Simulation summary

## ordered Sn0.125Ge0.875 (Cm), (001)-plane biaxial strain: +2%
GFN1-xTB (tight binding) results
cell volume per atom: 26 Å3/atom

## intermetallic YNi9Cd2 (P63/mmc)
GGA-PBE results
cell volume per atom: 14 Å3/atom